Computed values

Crystal, Space group, Case, Functional, Remark, Surface energy per unit area [J/m2]
rhombohedral NV₂Zn, R3̄m, "(112̄0) face, 7.1 Å film", PET-OMat-S (machine-learned potential), -, 2.10
orthorhombic HfO₈Ti₂V, Immm, "(001) face, 9.9 Å film", hybrid DFT (HSE06), doubtful: it includes the strain energy of another functional's geometry, 0.77
Pd2AuAgSn4, P-3m1, "(11-20) surface, 10.4 Å film", DFT (r2SCAN), -, 0.87
tetragonal Au₂Ti, I4/mmm, "(101) face, 12.7 Å film", DFT (PBEsol), -, 2.14
monoclinic HfIn₂O₇Si, Cm, "(010) face, 4.4 Å film", SevenNet-l3i5+D3(BJ) (machine-learned potential), -, 1.30
tetragonal NbW₈, I4/mmm, "(100) face, 9.5 Å film", DFT (PBEsol), -, 4.32
tetragonal BaCaTe₄, P4/nbm, "(100) face, 13.8 Å film", DFT (r2SCAN), -, 0.41
tetragonal Cu₄La₅Zn, P4/mmm, "(110) face, 10.2 Å film", hybrid DFT (HSE06), doubtful: it includes the strain energy of another functional's geometry, 0.79
AlB2-type VB2, P6/mmm, "(10-11) surface, 7.8 Å film", DFT (r2SCAN), -, 2.19
roterbärite (BiCuPdSe₃), -, "(001) face, 13.3 Å film", PET-OMat-S+D3(BJ) (machine-learned potential), -, 0.51
tetragonal AgBa₄In, P4/mmm, "(101) face, 7.9 Å film", rev-vdW-DF2, doubtful: it includes the strain energy of another functional's geometry, 0.44
tetragonal CoGa₅Rh₄, P4/mmm, "(110) face, 4.2 Å film", PET-OMat-S (machine-learned potential), -, 1.33
monoclinic Cu₂RuY₈, C2/m, "(100) face, 8.1 Å film", WC, doubtful: it includes the strain energy of another functional's geometry, 1.38
rhombohedral Ge₄Se₂SnTe₃, R3m, "(112̄0) face, 4.1 Å film", HSE12, doubtful: it includes the strain energy of another functional's geometry, 0.15
monoclinic LaMoO₄, C2/c, "(010) face, 11.4 Å film", hybrid DFT (HSE06), doubtful: it includes the strain energy of another functional's geometry, 0.72
monoclinic IrPdSi₂, P2₁/m, "(110) face, 8.8 Å film", HISS, doubtful: it includes the strain energy of another functional's geometry, 2.10
tetragonal P₂Ru₂Tb, I4/mmm, "(100) face, 6.0 Å film", DFT (PBEsol), -, 2.16
hexagonal AgAu₃, P6₃/mmc, "(0001) face, 9.6 Å film", hybrid DFT (HSE06), doubtful: it includes the strain energy of another functional's geometry, 0.77
MgHfAs2, R3m, "(11-20) surface, 7.6 Å film", DFT (PBEsol), -, 0.99
CaF2-type platinum dialuminide, -, "(311) face, 14.2 Å film", r2SCAN+SOC, doubtful: it includes the strain energy of another functional's geometry, 1.88
monoclinic Au₄Bi₃Sn₂, C2/m, "(010) face, 6.3 Å film", DFT (PBEsol), -, 0.63
SrPd2P4, I4/mmm, "(100) surface, 3.4 Å film", DFT (PBEsol), -, 0.87
tetragonal Ga₄Ir₅Nb, P4/mmm, "(110) face, 4.2 Å film", SevenNet-l3i5 (machine-learned potential), -, 1.52
tetragonal Al₂Cu₄Y, I4/mmm, "(101) face, 7.9 Å film", vdW-DF3-opt2, doubtful: it includes the strain energy of another functional's geometry, 1.63